DFT results

| formula | system | functional | remark | result |
|---|---|---|---|---|
| porous organosilica glass (SiCOH) with Me/Si = 2/3 (simulation cell: Si<sub>27</sub>C<sub>18</sub>O<sub>45</sub>H<sub>54</sub>) | one HF molecule, single-cell bottleneck, center-to-nearest-atom distance 2.56 Å in the pristine glass, closest gas–glass approach 1.92 Å between H and H | transition-state theory on r2SCAN+rVV10 | not checked against measurements; the glass is a bond-switching model; may hold only below about 10^4 Pa; a lower path may be missing; uncertain by an order of magnitude or more; a real film may be far more permeable | log₁₀ gas permeability in mol·m/(m²·s·Pa), that cell, dilute limit, 25 °C -10.8 |
| hydrogenated silicon nitride glass (SiN:H, H atomic fraction 20%) represented by Si<sub>44</sub>N<sub>62</sub>H<sub>26</sub> | one Xe atom | transition-state theory on r2SCAN+rVV10 | not checked against measurements; the glass is a bond-switching model; uncertain by an order of magnitude or more; a real film may be far more permeable | log10 P (P in mol m⁻¹ s⁻¹ Pa⁻¹, dilute gas, 25 °C, median of 5 cells) -115.3; log10 P (P in mol m⁻¹ s⁻¹ Pa⁻¹, dilute gas, 200 °C, median of 5 cells) -78.2; log10 P (P in mol m⁻¹ s⁻¹ Pa⁻¹, dilute gas, 400 °C, median of 5 cells) -59.3 |
| amorphous Nb<sub>2</sub>O<sub>5</sub> network | one Ar atom | transition-state theory on PBE0-D3(BJ) on r2SCAN+rVV10 geometries | not checked against measurements; a learned potential made the glass; uncertain by an order of magnitude or more; a real film may be far more permeable; in some cells the top is approximate, as no saddle converged | log10 P (P in mol m⁻¹ s⁻¹ Pa⁻¹, dilute gas, 25 °C, median of 5 cells) -53.8; log10 P (P in mol m⁻¹ s⁻¹ Pa⁻¹, dilute gas, 200 °C, median of 5 cells) -39.2; log10 P (P in mol m⁻¹ s⁻¹ Pa⁻¹, dilute gas, 400 °C, median of 5 cells) -31.7 |
| OH-containing amorphous SiO<sub>2</sub> (OH/Si molar ratio 1/6, cell composition Si<sub>36</sub>O<sub>75</sub>H<sub>6</sub>) | one Xe atom, single-cell bottleneck in a ring containing 12 silicon and 12 oxygen atoms, center-to-nearest-atom distance 2.36 Å in the pristine glass, closest approach 2.89 Å between Xe and O | transition-state theory on r2SCAN+rVV10 | not checked against measurements; the glass is a bond-switching model; uncertain by an order of magnitude or more; a real film may be far more permeable | log₁₀ gas permeability in mol·m/(m²·s·Pa), that cell, dilute limit, 25 °C -34.7; log₁₀ gas permeability in mol·m/(m²·s·Pa), that cell, dilute limit, 200 °C -27.3; log₁₀ gas permeability in mol·m/(m²·s·Pa), that cell, dilute limit, 400 °C -23.4 |
| methyl-terminated OSG (SiCOH) with Me/Si = 1.0 (Si<sub>22</sub>C<sub>22</sub>O<sub>33</sub>H<sub>66</sub> cell) | one triplet O2 molecule, at the limiting aperture of a single model cell, centered 1.5 Å from the closest atom of the undeformed glass, with a nearest contact of 2.47 Å from diffusant O to network H | transition-state theory on r2SCAN+rVV10 | not checked against measurements; the glass is a bond-switching model; the search can miss sites where the gas takes an electron or reacts; the gas only turns or shifts at the saddle; the top is approximate, as no saddle converged; uncertain by an order of magnitude or more; a real film may be far more permeable | log₁₀ gas permeability in mol·m/(m²·s·Pa), that cell, dilute limit, 25 °C -16.2; log₁₀ gas permeability in mol·m/(m²·s·Pa), that cell, dilute limit, 200 °C -15.5; log₁₀ gas permeability in mol·m/(m²·s·Pa), that cell, dilute limit, 400 °C -15.1 |
| bond-switch-generated a-SiO<sub>2</sub> of normal density | one CH4 molecule, single-cell bottleneck in a ring containing 7 silicon and 7 oxygen atoms, center-to-nearest-atom distance 2.22 Å in the pristine glass, closest approach 2.11 Å between H and O | transition-state theory on r2SCAN+rVV10 | not checked against measurements; the glass is a bond-switching model; uncertain by an order of magnitude or more; a real film may be far more permeable | log₁₀ gas permeability in mol·m/(m²·s·Pa), that cell, dilute limit, 25 °C -46.9; log₁₀ gas permeability in mol·m/(m²·s·Pa), that cell, dilute limit, 200 °C -35.3; log₁₀ gas permeability in mol·m/(m²·s·Pa), that cell, dilute limit, 400 °C -29.4; log₁₀ gas permeability in mol·m/(m²·s·Pa), that cell, dilute limit, 900 °C -23.4 |
| amorphous Si<sub>3</sub>N<sub>4</sub> network | one Ne atom, single-cell bottleneck in a ring containing 5 silicon and 5 nitrogen atoms, center-to-nearest-atom distance 2.01 Å in the pristine glass, closest approach 2.23 Å between Ne and N | transition-state theory on r2SCAN+rVV10 | not checked against measurements; a learned potential made the glass; uncertain by an order of magnitude or more; a real film may be far more permeable | log₁₀ gas permeability in mol·m/(m²·s·Pa), that cell, dilute limit, 25 °C -63.0; log₁₀ gas permeability in mol·m/(m²·s·Pa), that cell, dilute limit, 200 °C -45.0; log₁₀ gas permeability in mol·m/(m²·s·Pa), that cell, dilute limit, 400 °C -35.8; log₁₀ gas permeability in mol·m/(m²·s·Pa), that cell, dilute limit, 900 °C -26.6 |
| non-crystalline SiCN hydrogenated to 39 at.% H (cell formula Si<sub>36</sub>N<sub>22</sub>C<sub>28</sub>H<sub>54</sub>) | one HF molecule | transition-state theory on PBE0-D3(BJ) on r2SCAN+rVV10 geometries | not checked against measurements; the glass is a bond-switching model; may hold only below about 10^-1 Pa; for the intact gas, which may also react with the glass; uncertain by an order of magnitude or more; a real film may be far more permeable; in some cells a lower path may be missing, or the barrier is only a lower bound for its path, or the top is approximate, as no saddle converged, or what the saddle joins is unconfirmed | log10 P (P in mol m⁻¹ s⁻¹ Pa⁻¹, dilute gas, 25 °C, median of 5 cells) -12.7 |
| amorphous Si<sub>40</sub>C<sub>44</sub>H<sub>60</sub> (SiC:H, [H] = 42 at.%) | one CH4 molecule, passing through one cell's bottleneck ring (10 Si, 10 C), centered 1.29 Å from the nearest glass atom before insertion, nearest contact H···H = 1.69 Å | transition-state theory on r2SCAN+rVV10 | not checked against measurements; the glass is a bond-switching model; uncertain by an order of magnitude or more; a real film may be far more permeable | log₁₀ gas permeability in mol·m/(m²·s·Pa), that cell, dilute limit, 25 °C -63.0; log₁₀ gas permeability in mol·m/(m²·s·Pa), that cell, dilute limit, 200 °C -45.5; log₁₀ gas permeability in mol·m/(m²·s·Pa), that cell, dilute limit, 400 °C -36.6 |
| amorphous Si<sub>4</sub>O<sub>5</sub>N<sub>2</sub> network | one HF molecule | transition-state theory on r2SCAN on r2SCAN+rVV10 geometries | not checked against measurements; a learned potential made the glass; for the intact gas, which may also react with the glass; uncertain by an order of magnitude or more; a real film may be far more permeable; in some cells the gas reacts beyond the saddle, or one of the path's saddles is unconfirmed, so the barrier may be too low, or the top is approximate, as no saddle converged | log10 P (P in mol m⁻¹ s⁻¹ Pa⁻¹, dilute gas, 200 °C, median of 5 cells) -22.2; log10 P (P in mol m⁻¹ s⁻¹ Pa⁻¹, dilute gas, 400 °C, median of 5 cells) -20.0; log10 P (P in mol m⁻¹ s⁻¹ Pa⁻¹, dilute gas, 900 °C, median of 5 cells) -17.7 |
| amorphous HfO2 | one Ar atom | transition-state theory on PBE0-D3(BJ) on r2SCAN+rVV10 geometries | not checked against measurements; a learned potential made the glass; uncertain by an order of magnitude or more; a real film may be far more permeable; in some cells a lower path may be missing | log10 P (P in mol m⁻¹ s⁻¹ Pa⁻¹, dilute gas, 25 °C, median of 5 cells) -104.9; log10 P (P in mol m⁻¹ s⁻¹ Pa⁻¹, dilute gas, 200 °C, median of 5 cells) -71.4; log10 P (P in mol m⁻¹ s⁻¹ Pa⁻¹, dilute gas, 400 °C, median of 5 cells) -54.3 |
| amorphous SiOₓ with x = 1.75 (modelled as Si40O70) | one Ar atom | transition-state theory on r2SCAN+rVV10 | not checked against measurements; the glass is a bond-switching model; uncertain by an order of magnitude or more; a real film may be far more permeable | log10 P (P in mol m⁻¹ s⁻¹ Pa⁻¹, dilute gas, 200 °C, median of 5 cells) -26.5; log10 P (P in mol m⁻¹ s⁻¹ Pa⁻¹, dilute gas, 400 °C, median of 5 cells) -22.8; log10 P (P in mol m⁻¹ s⁻¹ Pa⁻¹, dilute gas, 900 °C, median of 5 cells) -19.0 |
| Si<sub>30</sub>C<sub>10</sub>O<sub>55</sub>H<sub>30</sub> model of organosilicate glass (SiCOH) with a methyl-to-silicon ratio of 1:3 | one Cl2 molecule | transition-state theory on PBE0-D3(BJ) on r2SCAN+rVV10 geometries | not checked against measurements; the glass is a bond-switching model; uncertain by an order of magnitude or more; a real film may be far more permeable; in some cells a lower path may be missing, or the top is approximate, as no saddle converged | log10 P (P in mol m⁻¹ s⁻¹ Pa⁻¹, dilute gas, 200 °C, median of 5 cells) -21.2; log10 P (P in mol m⁻¹ s⁻¹ Pa⁻¹, dilute gas, 400 °C, median of 5 cells) -19.4 |
| amorphous SiBCN with 8% H (modelled as Si28B24N54C8H10) | one CO molecule, at one cell's bottleneck, in a ring of 8 Si, 3 B and 11 N atoms, centred 2 Å from the nearest atom of the undisturbed glass, closest contact O to H 2.20 Å | transition-state theory on r2SCAN+rVV10 | not checked against measurements; the glass is a bond-switching model; for the intact gas, which may also react with the glass; uncertain by an order of magnitude or more; a real film may be far more permeable | log₁₀ gas permeability in mol·m/(m²·s·Pa), that cell, dilute limit, 200 °C -26.6; log₁₀ gas permeability in mol·m/(m²·s·Pa), that cell, dilute limit, 400 °C -23.3 |
| amorphous Si<sub>40</sub>O<sub>40</sub>N<sub>18</sub>C<sub>10</sub>H<sub>14</sub> cell representing SiOCN with 11 at.% H | one CH4 molecule | transition-state theory on rev-vdW-DF2 on r2SCAN+rVV10 geometries | not checked against measurements; the glass is a bond-switching model; may hold only below about 10^5 Pa; uncertain by an order of magnitude or more; a real film may be far more permeable | log10 P (P in mol m⁻¹ s⁻¹ Pa⁻¹, dilute gas, 25 °C, median of 5 cells) -41.0 |
| fluorine-doped silicate glass (SiOF) with 7 at% F (Si<sub>36</sub>F<sub>8</sub>O<sub>68</sub> supercell) | one Cl2 molecule | transition-state theory on PBE0-D3(BJ) on r2SCAN+rVV10 geometries | not checked against measurements; the glass is a bond-switching model; uncertain by an order of magnitude or more; a real film may be far more permeable | log10 P (P in mol m⁻¹ s⁻¹ Pa⁻¹, dilute gas, 200 °C, median of 5 cells) -27.7; log10 P (P in mol m⁻¹ s⁻¹ Pa⁻¹, dilute gas, 400 °C, median of 5 cells) -24.2; log10 P (P in mol m⁻¹ s⁻¹ Pa⁻¹, dilute gas, 900 °C, median of 5 cells) -20.6 |
| amorphous Si<sub>2</sub>N<sub>2</sub>O network | one He atom | transition-state theory on r2SCAN on r2SCAN+rVV10 geometries | not checked against measurements; a learned potential made the glass; uncertain by an order of magnitude or more; a real film may be far more permeable | log10 P (P in mol m⁻¹ s⁻¹ Pa⁻¹, dilute gas, 25 °C, median of 5 cells) -30.6; log10 P (P in mol m⁻¹ s⁻¹ Pa⁻¹, dilute gas, 200 °C, median of 5 cells) -24.1; log10 P (P in mol m⁻¹ s⁻¹ Pa⁻¹, dilute gas, 400 °C, median of 5 cells) -20.9; log10 P (P in mol m⁻¹ s⁻¹ Pa⁻¹, dilute gas, 900 °C, median of 5 cells) -17.7 |
| organosilicate glass (SiCOH) with CH2 as a quarter of its bridges (modelled as Si32C16O48H32) | one HF molecule | transition-state theory on PBE0-D3(BJ) on r2SCAN+rVV10 geometries | not checked against measurements; the glass is a bond-switching model; uncertain by an order of magnitude or more; a real film may be far more permeable | log10 P (P in mol m⁻¹ s⁻¹ Pa⁻¹, dilute gas, 200 °C, median of 5 cells) -14.7; log10 P (P in mol m⁻¹ s⁻¹ Pa⁻¹, dilute gas, 400 °C, median of 5 cells) -14.8 |
| amorphous Si-O-C network in which 9% of the atoms are C and none are H (model stoichiometry Si<sub>42</sub>C<sub>10</sub>O<sub>64</sub>) | one Ar atom, at the migration bottleneck of one glass model, inside a ring with 6 Si, 1 C and 5 O members, centred 1.79 Å from the nearest atom before gas insertion, tightest contact 2.44 Å from guest Ar to host O | transition-state theory on r2SCAN+rVV10 | not checked against measurements; the glass is a bond-switching model; may hold only below about 10^5 Pa; uncertain by an order of magnitude or more; a real film may be far more permeable | log₁₀ gas permeability in mol·m/(m²·s·Pa), that cell, dilute limit, 25 °C -66.7 |
| phosphosilicate glass with one P to eight Si (modelled as Si32P4O74) | one H2O molecule | transition-state theory on r2SCAN on r2SCAN+rVV10 geometries | not checked against measurements; the glass is a bond-switching model; may hold only below about 10^4 Pa; uncertain by an order of magnitude or more; a real film may be far more permeable; in some cells a lower path may be missing, or one of the path's saddles is unconfirmed, so the barrier may be too low | log10 P (P in mol m⁻¹ s⁻¹ Pa⁻¹, dilute gas, 25 °C, median of 5 cells) -22.8 |
| amorphous Ta2O5 | one He atom | transition-state theory on rev-vdW-DF2 on r2SCAN+rVV10 geometries | not checked against measurements; a learned potential made the glass; uncertain by an order of magnitude or more; a real film may be far more permeable; in some cells the barrier is only a lower bound for its path | log10 P (P in mol m⁻¹ s⁻¹ Pa⁻¹, dilute gas, 25 °C, median of 5 cells) -29.2; log10 P (P in mol m⁻¹ s⁻¹ Pa⁻¹, dilute gas, 200 °C, median of 5 cells) -23.3; log10 P (P in mol m⁻¹ s⁻¹ Pa⁻¹, dilute gas, 400 °C, median of 5 cells) -20.4 |
| C<sub>96</sub>H<sub>54</sub> model of a-C:H at 36 at% H | one triplet O2 molecule | transition-state theory on rev-vdW-DF2 on r2SCAN+rVV10 geometries | not checked against measurements; the glass is a bond-switching model; the search can miss sites where the gas takes an electron or reacts; may hold only below about 10^5 Pa; uncertain by an order of magnitude or more; a real film may be far more permeable; in some cells a lower path may be missing, or another electronic state may be lower, or the top is approximate, as no saddle converged | log10 P (P in mol m⁻¹ s⁻¹ Pa⁻¹, dilute gas, 25 °C, median of 5 cells) -37.3 |
| non-crystalline SiCN hydrogenated to 21 at.% H (cell formula Si<sub>46</sub>N<sub>32</sub>C<sub>26</sub>H<sub>28</sub>) | one Ar atom, at the bottleneck of one simulation cell, in a ring of 6 Si, 3 C and 3 N atoms, centered 1.29 Å from the nearest atom of the unperturbed glass, shortest contact Ar–H 1.98 Å | transition-state theory on r2SCAN+rVV10 | not checked against measurements; the glass is a bond-switching model; uncertain by an order of magnitude or more; a real film may be far more permeable | log₁₀ gas permeability in mol·m/(m²·s·Pa), that cell, dilute limit, 25 °C -96.2; log₁₀ gas permeability in mol·m/(m²·s·Pa), that cell, dilute limit, 200 °C -65.9; log₁₀ gas permeability in mol·m/(m²·s·Pa), that cell, dilute limit, 400 °C -50.6 |
| amorphous Al2SiO5 | one H2 molecule, at one cell's bottleneck, in a ring of 5 Al, 1 Si and 6 O atoms, centred 1.75 Å from the nearest atom of the undisturbed glass, closest contact H to O 1.90 Å | transition-state theory on r2SCAN+rVV10 | not checked against measurements; a learned potential made the glass; uncertain by an order of magnitude or more; a real film may be far more permeable | log₁₀ gas permeability in mol·m/(m²·s·Pa), that cell, dilute limit, 25 °C -37.2; log₁₀ gas permeability in mol·m/(m²·s·Pa), that cell, dilute limit, 200 °C -28.3; log₁₀ gas permeability in mol·m/(m²·s·Pa), that cell, dilute limit, 400 °C -23.8; log₁₀ gas permeability in mol·m/(m²·s·Pa), that cell, dilute limit, 900 °C -19.2 |